First-principles data

When O diffusion into the Si-terminated ZrSi2(021) surface (axes c < a < b, 1.6 O atoms/nm², from its most stable site up to 2.58 Å deep to that 2.58 to 5.16 Å deep) is calculated with BEEF-vdW on rescaled rev-vdW-DF2 geometries (remark: not checked against measurements; not the effective barrier, as the route passes a lower minimum that would trap the atom), the energy of the saddle point relative to the starting site, without zero-point energy is 1.09 eV. When an As atom (bonded to 1 As at 2.51 Å and 2 Ga at 2.52 to 2.56 Å; 0.0 Å from the defect's centre; 0.8 Å into the GaAs from the interface) at an As dangling bond (backed by two Ga) (charge +1; 0.8 Å into the GaAs from the interface) in a stack of Al2O3/GaAs(001) stack (As-terminated substrate) is calculated with PBEsol ΔSCF on HSE06 geometries (remark: atoms' shifts narrowly missed their lab check; one small model of the interface), the XPS binding-energy shift of As 3d from the same atom's defect-free value is 0.24 eV, the initial-state As 3d binding energy shift relative to the same atom in the defect-free structure is 0.51 eV and the final-state (screening) contribution to the As 3d binding energy shift relative to the same atom in the defect-free structure is -0.27 eV. When an O atom (bonded to 3 Ga at 1.83 to 1.98 Å) in a-GaZnO (Ga:Zn = 5:1) (quenched sample no. 8, free of defects) is calculated with HSE06 on r²SCAN geometries (remark: such values missed their lab check; a learned potential made the glass), the oxygen-17 quadrupolar coupling C_Q is 6.27 MHz. When a neutral Ti vacancy in TiSi2 (Cmcm) is calculated with RPBE on r²SCAN geometries (remark: not checked against measurements), the formation energy referenced to bulk Ti is 2.59 eV.